Calculated properties

formula & case & functional & remark & result \\
\hline
Si3N4 on the polar faces of Al0.25Ga0.75N & Al atom (bonded to 3 N at 1.89 to 1.95 Å; 1.8 Å from the defect's centre; 5.8 Å into the Al0.25Ga0.75N from the interface at the metal face (0001) of Al0.25Ga0.75N) at an N vacancy (charge 0; spin moment 1 μB; 5.8 Å into the Al0.25Ga0.75N from the interface at the N face (000-1) of Al0.25Ga0.75N) in a stack & r²SCAN ΔSCF on HSE06 geometries & atoms' shifts narrowly missed their lab check; one small model of the interface; the mean of any spin-split line; the frozen core made Al's shifts 12% off in test molecules & core-level Al 2p binding-energy shift (relative to the mean line inside the Al0.25Ga0.75N without the defect) -0.08 eV \\
wurtzite aluminum nitride & Al-site Zr complexed with N-site C, charge 0, atom: Al with 3 N at 1.90 Å and 1 C at 1.92 Å, 1.9 Å from the defect & r²SCAN ΔSCF & such values missed their lab check, which had only other elements & core-level Al 2p binding-energy shift (relative to the perfect crystal) -0.59 eV; initial-state part of the Al 2p shift (relative to the perfect crystal) -0.42 eV; final-state (screening) part of the Al 2p shift (relative to the perfect crystal) -0.17 eV \\
amorphous Al2O3/amorphous InGaZnO4 heterostructure & Al atom (bonded to 1 F at 1.76 Å and 4 O at 1.78 to 2.03 Å; bonded to the added F; 0.7 Å into the amorphous Al2O3 from the interface) at an O vacancy with added H and F (charge +2; 0.6 Å into the amorphous InGaZnO4 from the interface) in a stack & r²SCAN ΔSCF on HSE06 geometries & atoms' shifts narrowly missed their lab check; one small model of the interface; includes a wider rearrangement of the stack; an unsure alignment; the frozen core made Al's shifts 12% off in test molecules & core-level Al 2p binding-energy shift (relative to the same atom without the defect) 1.10 eV \\